DFT results

r2SCAN gives Pd₅MgSc₂ in Pbam a theoretical VBM–CBM gap of 0.00 eV. r2SCAN+rVV10 shifted to the HSE06 gap predicts that C₁₂H₁₂Br₄O₂ in C2/c has a direct-transition absorption onset at α = 1 × 10⁴ cm⁻¹ of 4.48 eV, a theoretical offset of the absorption onset above the band gap of 0.10 eV, a direct-transition absorption onset at α = 10 × 10⁴ cm⁻¹ of 5.05 eV, an α_direct at λ = 589 nm of 0.00 per μm and a η_max of an ideal 0.5 μm thick solar cell (direct transitions only) of 0.0 %. r2SCAN gives Ga₆CoLa₂ in Fm3̄m a n(La 5d) per atom summed over filled states of 2.4, a centroid of the occupied La 5d PDOS (E_F = 0) of -2.60 eV, a n(La 4f) per atom summed over filled states of 0.2, a centroid of the occupied La 4f PDOS (E_F = 0) of -1.56 eV, a n(Co 3d) per atom summed over filled states of 7.9 and a centroid of the occupied Co 3d PDOS (E_F = 0) of -1.47 eV. r2SCAN predicts that ordered Pt₃Sn₀.₅Ge₀.₅ in P4/mmm has an average Bader charge of Pt of -0.34 e, an average Bader charge of Sn of 1.25 e and an average Bader charge of Ge of 0.82 e. r2SCAN+rVV10 predicts that CsScNpS5 in Cmcm has an opposite-spin valence band edge below the VBM of 0.66 eV and a CBM offset between the two spin channels of 0.83 eV. r2SCAN gives HoCu4Al8 in I4/mmm a bulk modulus of 115 GPa. r2SCAN+rVV10 gives ZnCN₃H₆I₃ in P1 a bulk modulus of 13 GPa. r2SCAN+rVV10 predicts that Ba₂PCl in R3̄m has a bulk modulus of 32 GPa. r2SCAN gives CuAsSe in P-3m1 a shear modulus of 20.7 GPa, an elastic modulus of 56.5 GPa, a negative ratio of transverse to axial strain of 0.37, a crystal density of 5.61 g/cm^3, a B of 71.1 GPa and a universal anisotropy index (5G_V/G_R + K_V/K_R − 6) of 2.5. When CuAsSe (Pbcn) is measured, the density is 5.5 g/cm³ (single crystal, measured density). r2SCAN gives GaY₂CaN in P4/mmm a shear modulus of 68.3 GPa, an elastic modulus of 161 GPa, a negative ratio of transverse to axial strain of 0.18, a crystal density of 4.65 g/cm^3, a B of 82.4 GPa and a universal anisotropy index (5G_V/G_R + K_V/K_R − 6) of 0.05. r2SCAN predicts that Fe₂GdSi₂ in I4/mmm has a Fe–Si nearest-neighbor distance of 2.40 Å and a Gd–Si nearest-neighbor distance of 3.00 Å. r2SCAN gives Pd₈CrMo₂ in C2/m (remark: metallic, and in good metals electrons carry most of the heat) a K/G of 2.43, a longitudinal wave speed c_L of 5.18 km/s, a transverse elastic wave velocity v_t of 2.67 km/s, a Debye-averaged speed of sound of 2.99 km/s, a θ_Debye of 362 K and a glass limit of κ_lat of 0.97 W/(m·K). r2SCAN gives Bi₂LaK₃O₆ in P3̄m1 a n(Bi 6s) per atom summed over filled states of 1.5, an occupied Bi 6s band centre relative to the VBM of -7.99 eV, a n(Bi 6p) per atom summed over filled states of 1.7, an occupied Bi 6p band centre relative to the VBM of -2.40 eV, a n(O 2p) per atom summed over filled states of 5.0 and an occupied O 2p band centre relative to the VBM of -1.19 eV. r2SCAN+U predicts that Li₂CrCO₇P in P2₁ has a T_CW of -6.4 K. r2SCAN gives HfPt2Zn2 in Fddd an average Bader charge of Hf of 1.88 e, an average Bader charge of Pt of -1.26 e and an average Bader charge of Zn of 0.32 e. r2SCAN predicts that Pd₆MgAs in P4/mmm has a DOS at E_F of 0.66 per eV per atom. r2SCAN+rVV10 shifted to the HSE06 gap predicts that C₈H₁₄Cl₂Cu₂N₄S₂ in P2₁/c has a theoretical offset of the absorption onset above the band gap of 0.00 eV, a direct-transition absorption onset at α = 10 × 10⁴ cm⁻¹ of 2.59 eV, an α_direct at λ = 589 nm of 0.00 per μm and a η_max of an ideal 0.5 μm thick solar cell (direct transitions only) of 8.9 %. r2SCAN predicts that Ti₄PtS₈ in C2/m has a plasma frequency of 1.93 eV, a root-mean-square Fermi velocity of 3.39 ×10⁵ m/s, a ρ_0 × λ of 48.1 ×10⁻¹⁶ Ω m², a lowest plasma frequency ω_p of 1.54 eV, a largest intraband plasma frequency of 2.44 eV and a figure of merit ρλ along the optimal transport axis of 33.1 ×10⁻¹⁶ Ω m². r2SCAN+U predicts that 2H-AgCoO2 in P63/mmc has an elastic stiffness constant C11 of 319 GPa, an elastic stiffness constant C12 of 98.5 GPa, an elastic stiffness constant C13 of 104 GPa, an elastic stiffness constant C33 of 464 GPa and an elastic stiffness constant C44 of 18.3 GPa. r2SCAN predicts that In₂Ag₂Cu in C2/c has a color coordinate L* of 92, a CIE a* of -1, a colour coordinate b* of 1 and a C*_ab of 2. HSE06 predicts that CsNaLiP in R3m has a theoretical direct band gap of 0.77 eV and a theoretical energy gap including spin-orbit interaction of 0.71 eV. r2SCAN+rVV10 gives C₁₃H₁₈N₂O₃Sn in P1̄ a hole effective mass at 6° from [011] of 3.1 m_0, a hole effective mass at 12° from [011̄] of 8.9 m_0 and a valence-band hole effective mass at an angle of 7° to the reciprocal axis a* of 21 m_0. r2SCAN predicts that AlMn₅Ti₄ in P4/mmm has an Al atomic magnetic moment μ(Al) of -0.13 μB. r2SCAN predicts that Cu₃Y₃Sb₄ in I4̄3d has a mean Y Bader volume of 16.0 Å³, a mean Cu Bader volume of 16.4 Å³ and a mean Sb Bader volume of 30.5 Å³.